First-principles data

At the r2SCAN level, Sr4N2Se (Cmcm) shows a volume per atom of 24.1 Å^3/atom. At the r2SCAN level, IrAgLi2F8 (Cmmm) shows a calculated electronic band gap of 0.38 eV. According to r2SCAN+U, V3Ni2Ca3O12 (I-42d) has a spin splitting between the valence band edges of 2.04 eV and an onset of opposite-spin states above the bottom of the conduction band of 0.11 eV. When K3Ge(OH)S3·H2O (P-1) is measured, the band gap is 3.7 eV (triclinic). According to HSE06, K3Ge(OH)S3·H2O (P-1) has a calculated smallest direct gap of 4.37 eV and a calculated SOC-corrected band gap of 4.28 eV. At the r2SCAN level, inverse Heusler CoFe2Si (F-43m) shows a shortest Co–Si bond length of 2.41 Å, a shortest Fe–Co bond length of 2.41 Å and a nearest-neighbour spacing d(Fe–Fe) of 2.41 Å. According to r2SCAN, RuNiNb (Amm2) has a Nb 4d electron count per atom (filled states) of 4.2, a normalized first moment of the occupied Nb 4d projected density of states about EF of -3.17 eV, a Ni 3d electron count per atom (filled states) of 8.8, a normalized first moment of the occupied Ni 3d projected density of states about EF of -2.21 eV, a Ru 4d electron count per atom (filled states) of 7.3 and a normalized first moment of the occupied Ru 4d projected density of states about EF of -2.90 eV. According to r2SCAN, ZnRh3Y4 (Pmmm) (remark: metallic, and in good metals electrons carry most of the heat) has a Pugh's ratio B/G of 2.45, a longitudinal sound velocity vL of 4.59 km/s, a S-wave velocity VS of 2.36 km/s, an average sound velocity of 2.64 km/s, a Debye temperature (ΘD) of 287 K and a minimal lattice thermal conductivity (k_min) of 0.69 W m-1 K-1. At the r2SCAN level, AuPd2La2 (Cmmm) shows an absorption cross section per unit volume of a small sphere in water from 400 to 700 nm of 19 μm²/μm³ and an absorption cross section per unit volume of a small sphere in water from 700 to 1350 nm of 8.3 μm²/μm³.